Simulation summary

We ran r2SCAN meta-GGA on CuCsSe in #63 and found that its ρ is 4.15 g/cm3, its ΔE vs. competing phases is -45 meV/atom and its energy of cohesion is 3.22 eV/atom.

When Cu4RbS3 in #123 is calculated with r2SCAN meta-GGA, the ρ is 5.04 g/cm3, the ΔE vs. competing phases is 6 meV/atom, the energy of cohesion is 3.67 eV/atom and the electronic density of states at the Fermi level N(EF) is 0.47 per eV per atom. When it is measured, the density is 4.975 g/cm³ (tetragonal, X-ray density).

When Si2B2O7 in C2 is calculated with r2SCAN meta-GGA, the ρ is 2.57 g/cm3, the ΔE vs. competing phases is 14 meV/atom and the energy of cohesion is 6.57 eV/atom.

We ran r²SCAN+U on K2CoPdF6 in P4/mmm and found that its ρ is 4.10 g/cm3.

We ran r2SCAN meta-GGA on Co11Lu3B4 in #191 and found that its ρ is 9.77 g/cm3, its ΔE vs. competing phases is 30 meV/atom, its energy of cohesion is 5.30 eV/atom and its electronic density of states at the Fermi level N(EF) is 0.60 per eV per atom.

When GdHO in #166 is calculated with r2SCAN meta-GGA, the ρ is 7.26 g/cm3, the ΔE vs. competing phases is 12 meV/atom and the energy of cohesion is 5.46 eV/atom.

When PbRbBr3 in #62 is calculated with r²SCAN+rVV10, the ρ is 5.11 g/cm3, the ΔE vs. competing phases is 2 meV/atom and the energy of cohesion is 3.13 eV/atom.

We ran r²SCAN+U on FeBiLaKO6 in #15 and found that its ρ is 6.72 g/cm3 and its ΔE vs. competing phases is 39 meV/atom.

When MgZr2OsCu2 in P-3m1 is calculated with r2SCAN meta-GGA, the ρ is 8.72 g/cm3, the energy of cohesion is 5.10 eV/atom and the electronic density of states at the Fermi level N(EF) is 0.41 per eV per atom.

We ran r2SCAN meta-GGA on MnCsI3 in #194 and found that its ρ is 4.59 g/cm3, its ΔE vs. competing phases is -4 meV/atom and its energy of cohesion is 2.78 eV/atom.

We ran r2SCAN meta-GGA on Ca3P3N7 in #13 and found that its ρ is 3.22 g/cm3, its ΔE vs. competing phases is 16 meV/atom and its energy of cohesion is 5.00 eV/atom.

When CsCaCrF6 in Imma is calculated with r²SCAN+U, the ρ is 3.60 g/cm3 and the ΔE vs. competing phases is 14 meV/atom.

We ran r2SCAN meta-GGA on Au4LaLiO8 in #25 and found that its ρ is 8.64 g/cm3, its ΔE vs. competing phases is 120 meV/atom and its energy of cohesion is 3.99 eV/atom.

We ran r²SCAN+rVV10 on Ac2NCl3 in #72 and found that its ρ is 6.02 g/cm3, its ΔE vs. competing phases is -112 meV/atom and its energy of cohesion is 5.33 eV/atom.

When anti-Ruddlesden-Popper Sr4P2O in I4/mmm is calculated with r²SCAN+rVV10, the ρ is 3.90 g/cm3, the ΔE vs. competing phases is -32 meV/atom and the energy of cohesion is 4.34 eV/atom.

When Sb2Te2S in R-3m is calculated with r²SCAN+D4, the ρ is 5.84 g/cm3 and the ΔE vs. competing phases is 6 meV/atom.

When ReSnF6 in #148 is calculated with r2SCAN meta-GGA, the ρ is 6.66 g/cm3, the ΔE vs. competing phases is 71 meV/atom and the energy of cohesion is 4.31 eV/atom.

We ran r²SCAN+rVV10 on antiperovskite AuCa3N and found that its ρ is 5.02 g/cm3, its ΔE vs. competing phases is 29 meV/atom, its energy of cohesion is 3.90 eV/atom and its electronic density of states at the Fermi level N(EF) is 0.48 per eV per atom.

When LuKCl4 in #13 is calculated with DFT (PBE), the ρ is 3.01 g/cm3, the ΔE vs. competing phases is 16 meV/atom and the energy of cohesion is 4.00 eV/atom.

We ran DFT (PBE) on SbOF in Cc and found that its ρ is 4.63 g/cm3, its ΔE vs. competing phases is 39 meV/atom and its energy of cohesion is 4.07 eV/atom.

We ran r2SCAN meta-GGA on GaPtTiLi in #216 and found that its ρ is 9.37 g/cm3, its ΔE vs. competing phases is -130 meV/atom and its energy of cohesion is 4.56 eV/atom.

We ran DFT (PBE) on SnCsF3 in #160 and found that its ρ is 4.25 g/cm3, its ΔE vs. competing phases is 31 meV/atom and its energy of cohesion is 3.96 eV/atom.

When UO2(OH)2·H2O in #30 is calculated with r²SCAN+D4, the ρ is 4.68 g/cm3. Measurements on UO3(H2O)2 (schoepite, Pbca) find a density of 4.83 g/cm³ (X-ray density).

When Ca5Ga3 in I4/mcm is calculated with DFT (PBE), the ρ is 2.88 g/cm3, the ΔE vs. competing phases is 1 meV/atom, the energy of cohesion is 2.56 eV/atom and the electronic density of states at the Fermi level N(EF) is 0.70 per eV per atom.